{"formula": "In0.25Al0.25Ga0.5As/In0.125Ga0.875P on GaAs(001)", "xc": "HSE06 + spin-orbit coupling", "conduction band offset (In0.125Ga0.875P relative to In0.25Al0.25Ga0.5As) [eV]": 0.086, "valence band offset (In0.25Al0.25Ga0.5As relative to In0.125Ga0.875P) [eV]": 0.279, "computed band gap Eg of In0.25Al0.25Ga0.5As [eV]": 1.382, "computed band gap Eg of In0.125Ga0.875P [eV]": 1.747}
{"formula": "SrSn0.5Ti0.5O3/SrZr0.25Hf0.75O3 on PbZr0.75Ti0.25O3(001)", "xc": "a dielectric-dependent hybrid + spin-orbit coupling", "remark": "this method failed a lab check: barrier for electrons", "conduction band offset (SrZr0.25Hf0.75O3 relative to SrSn0.5Ti0.5O3) [eV]": 1.072}
{"formula": "β-Al0.25Ga1.75O3/β-Al0.25In0.25Ga1.5O3 on β-Ga2O3(−201)", "xc": "a dielectric-dependent hybrid + spin-orbit coupling", "conduction band offset (β-Al0.25In0.25Ga1.5O3 relative to β-Al0.25Ga1.75O3) [eV]": -0.091, "computed band gap Eg of β-Al0.25Ga1.75O3 [eV]": 5.247, "computed band gap Eg of β-Al0.25In0.25Ga1.5O3 [eV]": 5.051}
{"formula": "interface of GaSb with In0.75Al0.25As0.5625Sb0.4375, strained to GaSb (001)", "xc": "HSE06 + spin-orbit coupling", "conduction band offset (In0.75Al0.25As0.5625Sb0.4375 relative to GaSb) [eV]": -0.386, "valence band offset (GaSb relative to In0.75Al0.25As0.5625Sb0.4375) [eV]": 0.327, "computed band gap Eg of GaSb [eV]": 0.589, "computed band gap Eg of In0.75Al0.25As0.5625Sb0.4375 [eV]": 0.530}
{"formula": "interface of Si1−xGex (x = 0.09375) with Si1−xGex (x = 0.3125), strained to Si (001)", "xc": "HSE06 + spin-orbit coupling", "conduction band offset (Si0.6875Ge0.3125 relative to Si0.90625Ge0.09375) [eV]": 0.076, "valence band offset (Si0.90625Ge0.09375 relative to Si0.6875Ge0.3125) [eV]": -0.226, "computed band gap Eg of Si0.90625Ge0.09375 [eV]": 1.046, "computed band gap Eg of Si0.6875Ge0.3125 [eV]": 0.896}
{"formula": "interface of In0.625Al0.0625Ga0.3125P with GaAs, strained to GaAs (001)", "xc": "HSE06 + spin-orbit coupling", "conduction band offset (GaAs relative to In0.625Al0.0625Ga0.3125P) [eV]": -0.084, "valence band offset (In0.625Al0.0625Ga0.3125P relative to GaAs) [eV]": -0.449, "computed band gap Eg of In0.625Al0.0625Ga0.3125P [eV]": 1.837, "computed band gap Eg of GaAs [eV]": 1.304}
{"formula": "interface of Si0.59375Ge0.28125Sn0.125 with Ge, strained to Si0.25Ge0.75 (001)", "xc": "HSE06 + spin-orbit coupling", "conduction band offset (Ge relative to Si0.59375Ge0.28125Sn0.125) [eV]": 0.208, "valence band offset (Si0.59375Ge0.28125Sn0.125 relative to Ge) [eV]": -0.326, "computed band gap Eg of Si0.59375Ge0.28125Sn0.125 [eV]": 0.822, "computed band gap Eg of Ge [eV]": 0.704}
{"formula": "interface of In0.5625Al0.25Ga0.1875As with InP, strained to InP (110)", "xc": "HSE06 + spin-orbit coupling", "conduction band offset (InP relative to In0.5625Al0.25Ga0.1875As) [eV]": 0.070, "valence band offset (In0.5625Al0.25Ga0.1875As relative to InP) [eV]": 0.329, "computed band gap Eg of In0.5625Al0.25Ga0.1875As [eV]": 0.985, "computed band gap Eg of InP [eV]": 1.384}
{"formula": "KTaO3/SrSn0.75Ti0.25O3 on KTaO3(001)", "xc": "a dielectric-dependent hybrid + spin-orbit coupling", "remark": "this method failed a lab check: barrier for electrons", "conduction band offset (SrSn0.75Ti0.25O3 relative to KTaO3) [eV]": 1.306}
{"formula": "interface of KxAg1−xNbO3 (x = 0.5) with KTaxNb1−xO3 (x = 0.5), strained to K0.5Ag0.5NbO3 (001)", "xc": "a dielectric-dependent hybrid + spin-orbit coupling", "remark": "this method failed a lab check: barrier for electrons", "conduction band offset (KTa0.5Nb0.5O3 relative to K0.5Ag0.5NbO3) [eV]": 0.221}
{"formula": "interface of InxGa1−xP (x = 0.8125) with InxAl1−xP (x = 0.875), strained to GaAs0.4375Sb0.5625 (001)", "xc": "HSE06 + spin-orbit coupling", "conduction band offset (In0.875Al0.125P relative to In0.8125Ga0.1875P) [eV]": 0.115, "valence band offset (In0.8125Ga0.1875P relative to In0.875Al0.125P) [eV]": 0.095, "computed band gap Eg of In0.8125Ga0.1875P [eV]": 1.315, "computed band gap Eg of In0.875Al0.125P [eV]": 1.525}
{"formula": "interface of In0.125Al0.875As0.1875P0.4375Sb0.375 with InxAl1−xAs (x = 0.4375), strained to InP (001)", "xc": "HSE06 + spin-orbit coupling", "conduction band offset (In0.4375Al0.5625As relative to In0.125Al0.875As0.1875P0.4375Sb0.375) [eV]": -0.083, "valence band offset (In0.125Al0.875As0.1875P0.4375Sb0.375 relative to In0.4375Al0.5625As) [eV]": 0.173, "computed band gap Eg of In0.125Al0.875As0.1875P0.4375Sb0.375 [eV]": 1.438, "computed band gap Eg of In0.4375Al0.5625As [eV]": 1.528}